First-principles data

We ran PBEsol on Al3Ga2InAs5P (space group Cm) and found that its conduction-band effective mass is 0.07 m_e.

When InGaSe2 (space group P63mc) is calculated with PBE+D3, the conduction-band effective mass is 0.08 m_e.

When CaPbHf2O6 (space group I-42m) is calculated with LDA+U (remark: doubtful), the conduction-band effective mass is 0.44 m_e.

When calcite-type cadmium carbonate is calculated with mBJ, the conduction-band effective mass is 0.66 m_e.

When SnHfGeSi3N8 (space group Pm) is calculated with vdW-DF, the conduction-band effective mass is 0.39 m_e.

When ZnCdBe2Te2Se2 (space group Cm) is calculated with PBEsol, the conduction-band effective mass is 0.16 m_e.

When a two-dimensional structure of β-gallium(II) sulfide (1-layer slab) is calculated with GLLB-SC, the conduction-band effective mass is 0.58 m_e.

We ran WC on HfGeSi2O8 (space group I-4m2) and found that its conduction-band effective mass is 0.37 m_e.

We ran PBE+D3(BJ) on a two-dimensional structure of yttrium chloride (space group C2/m) (1-layer slab) and found that its conduction-band effective mass is 1.69 m_e.

When Ga4InP3As2 (space group Cm) is calculated with PBEsol, the conduction-band effective mass is 0.06 m_e.

We ran LAK on In6AlGaN8 (space group Cm) and found that its conduction-band effective mass is 0.14 m_e.

When TeMoO6 (space group P4mm) is calculated with LAK, the conduction-band effective mass is 0.33 m_e.